First-principles data

compound; symmetry; case; functional; remark; result
Rb2SBr4; I4/mmm, tetragonal; [100], [001] shear strain component = +4.5%; GGA-PBEsol; doubtful: two programs disagree under PBEsol; hole effective mass (harmonic mean over directions) 5.054 mₑ
Cd4HgZnTe6; P3m1, trigonal; ε_[0001] = +1%, uniaxial; r²SCAN; -; "energy relative to the unstrained structure 0.590 meV atom⁻¹; σ_uniaxial (tensile > 0) 0.602 GPa"
KNaTl2Cl8; I-4; -; GLLB-SC; doubtful; hole effective mass (harmonic mean over directions) 3.036 mₑ
Cs2SeS2; Cmc21, orthorhombic; ε_[001] = -2%, uniaxial; HSE; -; "calculated direct band gap 2.244 eV; hole effective mass (harmonic mean over directions) 3.774 mₑ"